Simulation summary

r2SCAN run on low-density a-InGaZnO₄ (ρ = 4.75 g/cm³), O atom (neighbours Ga at 1.82 Å (which has 4 O), Zn at 1.95 Å (4 O), In at 2.08 Å (5 O)), pristine, quenched model 4 (remark: not checked against measurements; a learned potential made the glass) finished: O 1s BE shift (initial state only) vs. mean O BE of the defect-free film = 0.11 eV